Computed values

| formula | system | functional | remark | result |
|---|---|---|---|---|
| InGaZnO₄ with an amorphous structure | Ga atom (bonded to 4 O; 3.66 Å from the defect) at interstitial H (charge -1; as a hydroxyl; nearest metals Zn at 2.4 Å, Zn at 2.5 Å, Ga at 2.5 Å, Ga at 2.5 Å and In at 2.8 Å) | LAK on r²SCAN geometries | such values missed their lab check; a learned potential made the glass; metals trap two of the electrons, and in HSE06 such forms are almost never as stable as charge +1 | C_Q (e²qQ/h) of ⁷¹Ga -13.2 MHz |
| amorphous Ga-Zn-O with Ga:Zn = 5:1 | Ga atom (bonded to 4 O; 2.48 Å from the defect) at interstitial H (charge +1; as a hydroxyl; nearest metals Ga at 2.5 Å, Zn at 2.6 Å, Ga at 2.8 Å, Ga at 3.4 Å and Zn at 3.5 Å) | LAK on r²SCAN geometries | such values missed their lab check; a learned potential made the glass; includes a lasting rearrangement of the glass | C_Q (e²qQ/h) of ⁷¹Ga -16.5 MHz |
| amorphous 2:1:2 indium-gallium-zinc oxide | Ga atom (bonded to 4 O at 1.82 to 1.87 Å), no defects, quench #1 | r²SCAN | such values missed their lab check; a learned potential made the glass | C_Q (e²qQ/h) of ⁷¹Ga 11.1 MHz; EFG tensor asymmetry 0.65 |
| amorphous In-Ga oxide (In:Ga = 1:5) | Ga atom (bonded to 4 O; 2.51 Å from the defect) at interstitial H (charge +1; as a hydroxyl; nearest metals Ga at 2.3 Å, Ga at 2.4 Å, Ga at 2.5 Å, Ga at 2.8 Å and Ga at 3.4 Å) | LAK on r²SCAN geometries | such values missed their lab check; a learned potential made the glass; includes a lasting rearrangement of the glass; the sign means little, as η is near 1 | C_Q (e²qQ/h) of ⁷¹Ga -14.1 MHz |
| amorphous In-Ga-Zn oxide (In:Ga:Zn = 4:2:3) | Ga atom (bonded to 4 O; 2.83 Å from the defect) at interstitial H (charge -1; as a hydroxyl; nearest metals Zn at 2.6 Å, In at 2.6 Å, In at 2.7 Å, Ga at 2.8 Å and Ga at 3.1 Å) | r²SCAN | such values missed their lab check; a learned potential made the glass; it may ionize in a larger cell; metals trap two of the electrons, and in HSE06 such forms are almost never as stable as charge +1 | C_Q (e²qQ/h) of ⁷¹Ga 12.9 MHz; EFG tensor asymmetry 0.26 |
| amorphous In-Ga-O with In:Ga = 1:1 | Ga atom (bonded to 4 O; 2.51 Å from the defect) at interstitial H (charge -1; as H on metal; nearest metals Ga at 1.6 Å, Ga at 2.5 Å, Ga at 2.5 Å, In at 2.9 Å and Ga at 3.2 Å) | r²SCAN | such values missed their lab check; a learned potential made the glass; usually not the lowest form at this charge | C_Q (e²qQ/h) of ⁷¹Ga -23.4 MHz; EFG tensor asymmetry 0.78 |
| amorphous In-Ga-Zn oxide (In:Ga:Zn = 2:1:1) | Ga atom (bonded to 4 O at 1.79 to 1.88 Å), defect-free, quenched sample 5 | LAK on r²SCAN geometries | such values missed their lab check; a learned potential made the glass | C_Q (e²qQ/h) of ⁷¹Ga -14.6 MHz |
| amorphous Ga-Zn-O with Ga:Zn = 1:1 | Ga atom (bonded to 4 O; 3.76 Å from the defect) at an O vacancy (charge 0; the missing O was bonded to 2 Ga and 1 Zn; nearest metals Ga at 1.4 Å, Zn at 1.8 Å, Ga at 2.1 Å, Ga at 3.3 Å and Zn at 3.3 Å) | r²SCAN | such values missed their lab check; a learned potential made the glass | C_Q (e²qQ/h) of ⁷¹Ga 14.2 MHz; EFG tensor asymmetry 0.40 |
| amorphous 1:3:2 indium-gallium-zinc oxide | Ga atom (bonded to 4 O at 1.80 to 1.88 Å) (the higher in coupling of 2 such), no defects, quench #4 | r²SCAN with semicore states | such values missed their lab check; a learned potential made the glass | C_Q (e²qQ/h) of ⁷¹Ga 18.4 MHz |
| amorphous In-Ga-O with In:Ga = 1:2 | Ga atom (bonded to 4 O at 1.81 to 1.89 Å) (the 2nd highest in coupling of 3 such), no defects, quench #2 | HSE06 on r²SCAN geometries | such values missed their lab check; a learned potential made the glass | C_Q (e²qQ/h) of ⁷¹Ga -15.9 MHz |
| amorphous Ga2O3 | Ga atom (bonded to 4 O; 3.51 Å from the defect) at an O vacancy holding two H (charge +2; as one H on metal and a hydroxyl; the missing O was bonded to 3 Ga; nearest metals Ga at 1.8 Å, Ga at 1.8 Å, Ga at 2.6 Å, Ga at 3.1 Å and Ga at 3.5 Å) | LAK on r²SCAN geometries | such values missed their lab check; a learned potential made the glass | C_Q (e²qQ/h) of ⁷¹Ga 15.8 MHz |
| amorphous In-Ga-O with In:Ga = 2:1 | Ga atom (bonded to 4 O; 2.57 Å from the defect) at an O vacancy (charge 0; the missing O was bonded to 2 In and 1 Ga; nearest metals In at 1.7 Å, In at 1.7 Å, Ga at 2.6 Å, Ga at 3.1 Å and Ga at 3.3 Å) | r²SCAN | such values missed their lab check; a learned potential made the glass; it may ionize in a larger cell | C_Q (e²qQ/h) of ⁷¹Ga -16.3 MHz; EFG tensor asymmetry 0.20 |
| amorphous 4:1:1 indium-gallium-zinc oxide | Ga atom (bonded to 4 O; 2.69 Å from the defect) at an O vacancy holding one H (charge +1; as H on metal; the missing O was bonded to 1 In and 2 Ga; nearest metals Ga at 1.8 Å, In at 2.3 Å, Ga at 2.7 Å, In at 3.6 Å and In at 3.6 Å) | LAK on r²SCAN geometries | such values missed their lab check; a learned potential made the glass | C_Q (e²qQ/h) of ⁷¹Ga 30.3 MHz |
| amorphous Ga-Zn-O with Ga:Zn = 2:1 | Ga atom (bonded to 4 O; 3.37 Å from the defect) at an O vacancy holding one H (charge +1; as H on metal; the missing O was bonded to 3 Ga; nearest metals Ga at 1.9 Å, Ga at 2.4 Å, Ga at 2.6 Å, Ga at 3.0 Å and Zn at 3.3 Å) | LAK on r²SCAN geometries | such values missed their lab check; a learned potential made the glass; includes a lasting rearrangement of the glass | C_Q (e²qQ/h) of ⁷¹Ga 21.4 MHz |
| amorphous 3:1:2 indium-gallium-zinc oxide | Ga atom (bonded to 4 O; 3.76 Å from the defect) at an O vacancy holding one H (charge +1; as H on metal; the missing O was bonded to 4 In; nearest metals In at 2.0 Å, In at 2.3 Å, In at 2.4 Å, In at 2.4 Å and In at 3.4 Å) | HSE06 on r²SCAN geometries | such values missed their lab check; a learned potential made the glass; the structure isn't a minimum in HSE06; includes a lasting rearrangement of the glass | C_Q (e²qQ/h) of ⁷¹Ga -18.3 MHz |
| amorphous 10:1:1 indium-gallium-zinc oxide | Ga atom (bonded to 4 O; 3.41 Å from the defect) at an O vacancy (charge 0; the missing O was bonded to 4 In; nearest metals In at 1.7 Å, In at 2.3 Å, In at 2.6 Å, In at 2.7 Å and Ga at 3.4 Å) | LAK on r²SCAN geometries | such values missed their lab check; a learned potential made the glass; it may ionize in a larger cell | C_Q (e²qQ/h) of ⁷¹Ga 10.0 MHz |
| amorphous 1:1:2 indium-gallium-zinc oxide | Ga atom (bonded to 5 O; 3.22 Å from the defect) at interstitial H (charge -1; as H on metal; nearest metals Zn at 1.7 Å, Zn at 1.7 Å, Ga at 2.5 Å, Zn at 3.0 Å and Ga at 3.2 Å) | LAK on r²SCAN geometries | such values missed their lab check; a learned potential made the glass; usually not the lowest form at this charge | C_Q (e²qQ/h) of ⁷¹Ga -9.3 MHz |
| amorphous 2:3:1 indium-gallium-zinc oxide | Ga atom (bonded to 5 O at 1.85 to 2.02 Å), no defects, quench #2 | r²SCAN | such values missed their lab check; a learned potential made the glass; the sign means little, as η is near 1 | C_Q (e²qQ/h) of ⁷¹Ga -17.5 MHz; EFG tensor asymmetry 0.90 |
| amorphous 1:4:1 indium-gallium-zinc oxide | Ga atom (bonded to 5 O; 3.18 Å from the defect) at interstitial H (charge -1; as H on metal; nearest metals In at 1.9 Å, In at 2.0 Å, Zn at 2.8 Å, In at 2.9 Å and Ga at 3.2 Å) | HSE06 on r²SCAN geometries | such values missed their lab check; a learned potential made the glass; usually not the lowest form at this charge | C_Q (e²qQ/h) of ⁷¹Ga 21.9 MHz |
| amorphous In-Ga-Zn oxide (In:Ga:Zn = 2:1:3) | Ga atom (bonded to 4 O at 1.85 to 1.86 Å), defect-free, quenched sample 1 | HSE06 on r²SCAN geometries | such values missed their lab check; a learned potential made the glass | C_Q (e²qQ/h) of ⁷¹Ga -5.6 MHz |
| amorphous 2:2:1 indium-gallium-zinc oxide | Ga atom (bonded to 4 O; 2.62 Å from the defect) at interstitial H (charge -1; as H on metal; nearest metals In at 1.7 Å, Ga at 2.5 Å, Ga at 2.6 Å, Ga at 3.3 Å and Ga at 3.3 Å) | LAK on r²SCAN geometries | such values missed their lab check; a learned potential made the glass; the structure isn't a minimum in HSE06; usually not the lowest form at this charge | C_Q (e²qQ/h) of ⁷¹Ga 34.9 MHz |
| amorphous 3:2:1 indium-gallium-zinc oxide | Ga atom (bonded to 5 O; 3.93 Å from the defect) at an O vacancy (charge +2; the missing O was bonded to 4 In; nearest metals In at 2.4 Å, In at 2.6 Å, In at 2.6 Å, In at 2.7 Å and Ga at 3.8 Å) | r²SCAN | such values missed their lab check; a learned potential made the glass | C_Q (e²qQ/h) of ⁷¹Ga -6.5 MHz; EFG tensor asymmetry 0.72 |